Calculated properties

According to DFT-PBEsol, Ba4IrRh3Sb4F4 (I-42m) has an average volume per atom of 22 Å³ per atom.

According to DFT-r2SCAN, the (110) surface plane of CaO4 (P2/m) (9.1 Å film) has a calculated bandgap of 0.0 eV.